DFT results

DD-PBE0 + transition-state theory with r²SCAN prefactors predicts that oxygen vacancy in low-density amorphous InGaZnO4 (5.53 g/cm³) (structure 4, 168 atoms per cell) (remark: a learned potential made the glass; not checked against measurements; the highest saddle's energy is only estimated; corrected for the glass's own relaxation) has a log D (base 10, D in cm²/s) for the +2 charge state at 100 °C of -17.9, a log D (base 10, D in cm²/s) for the +2 charge state at 200 °C of -14.4, a log D (base 10, D in cm²/s) for the +2 charge state at 300 °C of -12.2 and a log D (base 10, D in cm²/s) for the +2 charge state at 400 °C of -10.5.